Calculated properties

Within HSE06@PBE, an ultrathin sheet of Sn$_{3}$ZnO$_{4}$ (space group Pmm2, #25) (3 monolayers) is found to have a calculated band gap of 1.37 eV.
Within DFT (PBEsol), a neutral Se vacancy in a sheet of HfSe2 (36-atom cell) is found to have a vertical height h between the lowest and highest atoms of 3.367 angstrom, a mean radial shift ⟨Δr⟩ of the defect's first neighbours (negative if inward) of 0.387 angstrom and a largest displacement magnitude among host-lattice atoms of 0.387 angstrom.
the FeB-type YNi (0 1 0) surface (space group Pnma, #62) (4.1 Å slab) was studied in DFT (r2SCAN) (remark: doubtful), where its average DOS within approximately ±0.2 eV of the Fermi level equals 0.439 states/eV per atom.
An ultrathin sheet of Sb$_{4}$As$_{3}$Br$_{3}$ (space group C2/m, #12) (2 monolayers) was studied in r2SCAN+D3(BJ)-ATM, where its ionization energy equals 5.00 eV.
The (10-10) surface of Ti4Al2CN (space group P-3m1) (5.2 Å film) was studied in DFT (PBEsol), where its surface energy γ equals 2.61 J/m^2.
Within DFT (PBEsol), the InGaAlP$_{3}$ (11$\bar{2}$0) surface (space group P3m1, #156) (6.0 Å slab) is found to have an E$_{vac}$ − E$_{CBM}$ of 4.84 eV.
Within HSE06@PBE, a sheet of Si4H (with Cl for the outermost H) is found to have an ionization energy of 6.11 eV.
A sheet of BiSbTe3 (space group R3m) (1 layer) was studied in PBE+D3(BJ), where its cleavage energy equals 0.47 J/m^2.